DFT results

Within LAK, Ga3RuSr [#107] is found to have a DOS within ~0.2 eV of E_F of 0.504 states/eV per atom.